[LDA] AlNiRhY₂(100) (Imm2), 6.2 Å thick film: E_vac − EF = 3.11 eV
[LDA] HfYP₂(112̄0) (R3̄m), 5.7 Å thick film: E_vac − EF = 4.05 eV
[PBEsol] VUC₂(100) (Pnma), 8.3 Å thick film: E_vac − EF = 3.50 eV
[r2SCAN] Ni₂Co₂Ru(100) (C2/m), 7.2 Å thick film (remark: doubtful): E_vac − EF = 4.71 eV
[PBEsol] CuAg₈, slab model of the (100) surface, ~9 Å slab cut parallel to the {731} planes of the cubic parent structure: E_vac − EF = 4.31 eV
[HSE06] Ag₂Pt₃(101̄0) (P3̄m1), 9.5 Å thick film (remark: doubtful): E_vac − EF = 4.75 eV
[LDA] Zn₂AgAu₂Sr(112̄0) (P3̄m1), 4.5 Å thick film (remark: doubtful): E_vac − EF = 3.69 eV
[HSE06] Nb2Cu, (001) film, about 9 Å thick: E_vac − EF = 3.46 eV
[PBEsol] Ga₄Ag₅(110) (I4/mmm), 14.0 Å thick film (remark: doubtful: the cells may differ in a second way, such as a distortion that only some of them made, so their differences needn't come from the stated change): E_vac − EF = 4.42 eV
[PBEsol] ordered Sn₀.₅Ge₀.₂₅Si₀.₂₅(101̄0) (P3̄m1), H-terminated 14.6 Å slab: E_vac − EF = 4.17 eV
[LDA] MgScCu2Ga2 (P-3m1), (11-20) surface, 8.5 Å film: E_vac − EF = 4.37 eV
[r²SCAN+D3(BJ)+SOC] GaScY(100) (P4/nmm), 8.5 Å thick film: E_vac − EF = 2.87 eV
[HSE06] V₃C(010) (Pnma), 9.8 Å thick film: E_vac − EF = 4.00 eV
[BLYP] PdMnNb₂(110) (P4/mmm), 6.1 Å thick film: E_vac − EF = 3.58 eV
[HSE06] CsFe2Se3 (Cmcm), (110) surface, 22.1 Å film (remark: doubtful): E_vac − EF = 3.93 eV
[MS-PBEl] PtCaGe(001) (P2₁3), 12.9 Å thick film: E_vac − EF = 3.70 eV
[r2SCAN] Cr₂Y₂CSi₂(100) (C2/m), 12.8 Å thick film (remark: doubtful): E_vac − EF = 3.70 eV
[vdW-DF3-opt1] Y3Ge2 (P4/mbm), (101) surface, 7.3 Å film: E_vac − EF = 3.36 eV
[HSE03+SOC] ordered Sr₀.₅Ca₀.₅Si₂(100) (I4̄m2), 4.3 Å thick film: E_vac − EF = 3.22 eV
[r2SCAN] PdCaGe(010) (P2₁/c), 5.7 Å thick film: E_vac − EF = 3.56 eV
[LDA] stannite CFTS(100), 13.5 Å thick film (remark: not the ground state): E_vac − EF = 5.29 eV
[HSE06] SrMgAgSn2 (I-4m2), (100) surface, 6.9 Å film: E_vac − EF = 3.68 eV
[r2SCAN] AgPd₅Ca₆, slab model of the (010) surface, film thickness ~15 Å, {110}-oriented with respect to the parent cubic axes, Sr in place of the outermost Ca: E_vac − EF = 2.31 eV
[HSE06] PdScSi(001) (Pnma), 3.7 Å thick film: E_vac − EF = 3.30 eV
[r2SCAN] InAg₂Mg₂(100) (P4/mbm), 7.5 Å thick film: E_vac − EF = 3.85 eV
[WC] WTiB₂(110) (Amm2), 5.5 Å thick film: E_vac − EF = 4.31 eV
[PBEsol] WTi₄Ge₃(101) (I4/mcm), 11.3 Å thick film: E_vac − EF = 3.99 eV
[mBEEF] Ga₆ScY₂(101̄0) (P6/mmm), 19.0 Å thick film: E_vac − EF = 4.31 eV
[BEEF-vdW] Zn₂Ag₂Sr(100) (P4/nmm), 6.7 Å thick film: E_vac − EF = 3.61 eV
[r²SCAN+SOC] AlOsMoLi(110) (F4̄3m), 6.4 Å thick film: E_vac − EF = 4.06 eV
[vdW-DF-cx] Bi₂AgNi(112̄0) (P3̄m1), 12.9 Å thick film: E_vac − EF = 4.43 eV
[r2SCAN] In₂CuLa, slab model of the (001) surface, ~11 Å thick, indexed on the ordered crystal's axes, outermost In replaced by Al: E_vac − EF = 4.02 eV